According to PBEsol, Al2In2PAs3 (Pmm2) has an energy of formation of -0.33 eV/atom. At the PBE level, CoPd (R-3m) (remark: doubtful: it includes the strain energy of another functional's geometry) shows an energy of formation of 0.12 eV/atom. According to PBEsol, a sheet of Pb2Pt2S3Se5 (remark: doubtful: it includes the strain energy of another functional's geometry) has an energy of formation of -0.21 eV/atom. According to PBE+D3, Au8KNa3 (P3m1) (remark: doubtful: it includes the strain energy of another functional's geometry) has an energy of formation of -0.18 eV/atom.